Calculated properties

Q: What does r2SCAN+rVV10 give for an isolated slab with 8 metal-atom layers built from bulk ferroelectric Pca21 Hf$_{0.5}$Zr$_{0.5}$O$_2$ in the (011) orientation (polar axis c, Hf and Zr in alternate planes, with 1 × (O replaced by 2 Cl) on each face per 37 Å² cell, faces named by its polarization as cut) (remark: not checked against measurements; the film left that phase as it relaxed, and what it became depends on the search; the k-mesh can miss a band edge)?
A: The IE (positive polar face) is 8.22 eV, the IE of the P⁻ face is 8.30 eV, the EA (positive polar face) is 4.27 eV, the electron affinity (negative polarization face) is 4.35 eV and the computed band-gap energy (counting any surface states) is 3.95 eV.

Task: estimate the r2SCAN+rVV10 result for a free-standing HfO$_2$ slab (parent phase: monoclinic P21/c, orientation: (-111), cation layers: 5) (with 2 H2O taken up on each face per 44 Å² cell) (remark: not checked against measurements; sensitive to the arrangement of H; the k-mesh can miss a band edge).
Answer: ionisation energy (mean of both faces) 6.52 eV, χ (mean of both faces) 1.88 eV and computed band-gap energy (counting any surface states) 4.64 eV